Task: estimate the PBE result for WMoRu6 (P-6m2) (-1.5% biaxial strain in the (11-20) plane).
Answer: ε_zz (z normal to the (11-20) plane) 1.173 %

Q: What does MACE-MPA-0 (machine-learned potential) give for NbTiBa2O6 (P4/mmm, #123) (remark: without LO-TO splitting)?
A: The maximum zone-center phonon frequency (no LO-TO splitting) is 463 1/cm.

Task: estimate the GFN1-xTB (tight binding) result for SnSiGe2 (I-42d, #122) ((001) plane strained biaxially by -1%).
Answer: lowest optical phonon frequency at Γ (imaginary shown as negative) 38.57 1/cm

Task: estimate the mBJ result for In2AlSc5N8 (P2, #3) ((001) plane strained biaxially by -0.75%) (remark: doubtful).
Answer: electron effective mass 0.58 m_0